1. Ruddlesden-Popper Sr3Ti2O7 with 1 Al for Ti and 1 Nb for Ti in 2 formula units, lowest arrangement found, stress-free, space group Amm2: r²SCAN+rVV10 (remark: not checked against measurements) average Nb bond length 1.978 Å, length of the shortest bond to any niobium atom 1.972 Å, effective CN of Nb atoms 6, maximum displacement of niobium atoms from their ideal sites 0.01 Å, maximum displacement of oxygen atoms from their ideal sites 0.08 Å